According to transition-state theory on RPBE with PBEsol's prefactor, a single Rh adatom at a B-type step on Rh(111) with In in every other edge site (remark: the same calculation in r2SCAN+rVV10 missed its lab check on barriers; the adatom is metastable, as it's lower once it enters or rearranges the surface; the added element's arrangement is assumed; the prefactor is assumed, and may be tenfold off) has an exchange rate per path for step descent at 25 °C of 1.6e+09 s⁻¹, an exchange rate per path for step descent at 100 °C of 6.7e+09 s⁻¹, an exchange rate per path for step descent at 250 °C of 3.5e+10 s⁻¹ and an exchange rate per path for step descent at 400 °C of 8.8e+10 s⁻¹.